Calculated properties

We ran DFT-PBEsol on PbZrO3 in I4/m and found that its theoretical minimum direct band gap is 2.306 eV.
We ran DFT-PBEsol on hexagonal ordered Mg<sub>0.5</sub>Zn<sub>0.5</sub>O in P-6m2 (-1.5% biaxial strain in the (10-10) plane, other dimensions held) and found that its E<sub>strain</sub> is 5.439 meV atom⁻¹ and its average in-plane stress (σ<sub>xx</sub> + σ<sub>yy</sub>)/2 (tensile > 0) is -5.001 GPa.